{"formula": "Zr2MnTl2Te6", "sg": "C2/m", "xc": "r2SCAN+rVV10", "mean electron effective mass [electron masses]": 0.78}
{"formula": "RbNa2Cu3As2", "sg": "R-3m", "xc": "r²SCAN", "mean electron effective mass [electron masses]": 0.22}
{"formula": "TiU3Tl2O12", "sg": "R-3m", "xc": "r²SCAN", "mean electron effective mass [electron masses]": 11.00}
{"formula": "VMn2F6", "sg": "P4_2/mnm", "xc": "r2SCAN+U", "mean electron effective mass [electron masses]": 0.56}
{"formula": "CsZnNpS3", "sg": "Cmcm", "xc": "r2SCAN+rVV10", "mean electron effective mass [electron masses]": 0.52}
{"formula": "IrAgBaF6", "sg": "P312", "xc": "r²SCAN", "mean electron effective mass [electron masses]": 0.62}
{"formula": "InLaTe2", "sg": "R3m", "xc": "r2SCAN+rVV10", "mean electron effective mass [electron masses]": 0.64}
{"formula": "PaI3Cl", "sg": "C2/m", "xc": "r2SCAN+rVV10", "mean electron effective mass [electron masses]": 21.00}
{"formula": "AgCrRb2H6", "sg": "P-3m1", "xc": "r²SCAN", "mean electron effective mass [electron masses]": 1.30}
{"formula": "SrCrNpO6", "sg": "P-31c", "xc": "r²SCAN", "mean electron effective mass [electron masses]": 6.80}
{"formula": "C6H7ClO3", "sg": "Pnma", "xc": "r2SCAN+rVV10", "mean electron effective mass [electron masses]": 9.00}
{"formula": "PtAgH2Cl8", "sg": "C2/m", "xc": "r2SCAN+rVV10", "mean electron effective mass [electron masses]": 2.60}
{"formula": "Cs2CaCrBr6", "sg": "C2/m", "xc": "r2SCAN+U+rVV10", "mean electron effective mass [electron masses]": 4.10}
{"formula": "PaInRbCl6", "sg": "P-31c", "xc": "r2SCAN+rVV10", "mean electron effective mass [electron masses]": 16.00}
{"formula": "Zn3Ba2F10", "sg": "C2/m", "xc": "r²SCAN", "mean electron effective mass [electron masses]": 0.53}
{"formula": "ScRbAs2O7", "sg": "P2_1/c", "xc": "r²SCAN", "mean electron effective mass [electron masses]": 0.62}
{"formula": "Rb4PdP2Se8", "sg": "P-1", "xc": "r2SCAN+rVV10", "mean electron effective mass [electron masses]": 1.60}
{"formula": "Mn2CuTlCl8", "sg": "P-3", "xc": "r2SCAN+U+rVV10", "mean electron effective mass [electron masses]": 1.50}
{"formula": "Ge2VO6", "sg": "P21/c", "xc": "r2SCAN+U", "mean electron effective mass [electron masses]": 4.40}
{"formula": "Ba2LaInTe4", "sg": "P2/m", "xc": "r2SCAN+rVV10", "mean electron effective mass [electron masses]": 0.46}
{"formula": "PrCsSiO4", "sg": "P2_1/m", "xc": "r²SCAN", "mean electron effective mass [electron masses]": 0.63}
{"formula": "Hg2SiF8", "sg": "C2/m", "xc": "r²SCAN", "mean electron effective mass [electron masses]": 0.53}
{"formula": "Mo2MnO8", "sg": "P-1", "xc": "r2SCAN+U+rVV10", "mean electron effective mass [electron masses]": 3.30}
{"formula": "C15H14O4S", "sg": "P-1", "xc": "r2SCAN+rVV10", "mean electron effective mass [electron masses]": 25.00}
{"formula": "Ag3SO4Cl", "sg": "P-43m", "xc": "r²SCAN", "mean electron effective mass [electron masses]": 0.40}
{"formula": "Rb2CsSbCl6", "sg": "R3", "xc": "r2SCAN+rVV10", "mean electron effective mass [electron masses]": 6.80}
{"formula": "PuMnTlS3", "sg": "P2_1/m", "xc": "r2SCAN+rVV10", "mean electron effective mass [electron masses]": 14.00}
{"formula": "KFr4Br5", "sg": "I4/m", "xc": "r2SCAN+rVV10", "mean electron effective mass [electron masses]": 0.35}
{"formula": "AgSbSe2", "sg": "C2/c", "xc": "r²SCAN", "mean electron effective mass [electron masses]": 0.20}
{"formula": "BiRbPo2", "sg": "R-3m", "xc": "r2SCAN+rVV10", "mean electron effective mass [electron masses]": 0.10}
{"formula": "UCaTl2Se4", "sg": "P2/m", "xc": "r2SCAN+rVV10", "mean electron effective mass [electron masses]": 1.60}
{"formula": "UPCl10", "sg": "P-1", "xc": "r2SCAN+rVV10", "mean electron effective mass [electron masses]": 7.60}